Crystal, Space group, Functional, Shear modulus [GPa], Young's modulus [GPa]
hexagonal MnFeP, P-62m, r2SCAN, 111, 278
Ca6In2O, Fm-3m, r2SCAN, 14, 37
pyrite-type MgSe2, -, r2SCAN+rVV10, 35, 87
Mn2Co3Si8, P4/mmm, r2SCAN, 136, 338
SrIn2As2, P63/mmc, r2SCAN, 33, 81
ZrSn3O8, P-421m, r2SCAN, 97, 253
Cs2B6H6, Fm-3m, r2SCAN, 5, 14
Ni2RhCu, P4/mmm, r2SCAN, 97, 252
NbP (niobium phosphide), P-6m2, r2SCAN, 119, 296
La3Cu4Si4, Immm, r2SCAN, 47, 117
Ni2TiRe2TeO14, P-31c, r2SCAN+U+rVV10, 37, 92
Li2Si2O3Se2, P2, r2SCAN, 18, 45
NiHf3S6, P31m, r2SCAN, 42, 103
CsHfSbTe, R3m, r2SCAN+rVV10, 22, 55
LuGeO3, P41212, r2SCAN, 69, 180
NaZr2O2, R-3m, r2SCAN, 76, 186
rutile vanadium dioxide, -, PBEsol, 117, 303
Fe5Pd3, C2/m, r2SCAN, 46, 127
Hf4Ge2Si4SbTe, Amm2, PBEsol, 78, 192
NaMn5Ir4As, P4/nmm, r2SCAN, 66, 162
Ag2Cd2Be2AlBS8, P-4, r2SCAN+rVV10, 31, 82
Ba3SiO5 (tribarium silicate), I4/mcm, r2SCAN+rVV10, 43, 111
NbGe2 (niobium digermanide), I4/mmm, r2SCAN, 124, 292
KIrO2, R-3m, r2SCAN, 80, 201
CaScHf2N4, R-3m, r2SCAN, 162, 386
La2Pd3O9, I23, r2SCAN, 55, 138
GdO, P3m1, r2SCAN, 34, 90
Mn6Pd7Ge5, Imm2, r2SCAN, 39, 105
TaMoC2, P63/mmc, r2SCAN, 209, 518
Sc11ThN12, P4/mmm, r2SCAN, 144, 348
Pd6Cu4Au6B, Im-3m, r2SCAN, 42, 116
Ca4NiAu7, P1, r2SCAN, 20, 55